Simulation summary

[DFT (PBEsol)] PdAuSn8 (C222), (010) surface, 17.4 Å film: mean NN distance = 2.771 Å, film thickness t from the outermost nuclear positions = 14.28 Å, shortest interatomic distance = 2.723 Å
[DFT (PBEsol)] Pd2AuSn2 (11-20) surface (P3m1), film thickness 4.4 Å: mean NN distance = 2.719 Å, film thickness t from the outermost nuclear positions = 2.553 Å, shortest interatomic distance = 2.694 Å